DFT results

Within HSE06 hybrid DFT, the S_O defect in m-HfO₂ (global-minimum configuration found for each charge state) (remark: not checked against measurements) is found to have a transition level above valence band (0/-1) of 5.57 eV, a pressure coefficient of the transition level's height above the valence band (0/-1) of 18 meV/GPa and a pressure coefficient of the transition level's depth below the conduction band (0/-1) of -17 meV/GPa.